Calculated properties

We ran an estimate of Ce³⁺'s light (r2SCAN+U ΔSCF and a learned potential's force constants, scaled to measurement) on orthorhombic RbGdHgS3 (rubidium gadolinium mercury sulfide) (Cmcm) and found that its predicted energy of the 5d–4f luminescence of Ce³⁺ is 2.63 eV.

When monoclinic Y8ZnNi3F32 (yttrium zinc nickel fluoride) (C2/m) is calculated with r2SCAN+U (remark: the magnetic order is undecided), the highest magnetic moment on any atom is 1.74 Bohr magnetons, the J_s is 0.04 T and the energetic preference for ferromagnetism over the lowest-lying alternative ordering is 0.0 meV per magnetic atom.

When the (010) orthorhombic intermetallic NbPt3 surface (Pmmn) is calculated with DFT (r2SCAN) (remark: on (010), with the saddle 0.53 eV below the gas), the DFT-r2SCAN reaction barrier for H2O dissociation starting from the free molecule and clean surface is 0.00 eV.

We ran DFT (r2SCAN) on monoclinic ordered Mn3Ge0.5Si0.5 (C2/m) (elements: metals) and found that its minimum site-exchange energy of two unlike atoms is -0.01 eV.